Calculated properties

NiBi2SnO6 [R3]
functional: SevenNet-0 (machine-learned potential)
elastic stiffness coefficient c44: 41.04 GPa
ν_H: 0.301
speed of sound (longitudinal, polycrystalline): 4.028 km/s
polycrystalline shear wave velocity: 2.147 km/s
θ_D from elastic constants: 299.0 K

Cd5SeTe4 [R3m]
functional: Stillinger-Weber (force field)
elastic stiffness coefficient c44: 19.69 GPa